DFT results

compound & system & method & remark & a lattice parameter [angstrom] \\
\hline
zinc and titanium co-doped zinc blende Al0.75Sc0.25N, 8.33 at.% Zn and 8.33 at.% Ti on the cation sublattice & stress-free, Al28Sc12Ti4Zn4N48 SQS supercell, one configuration & PBEsol & not checked against measurements & 4.525 \\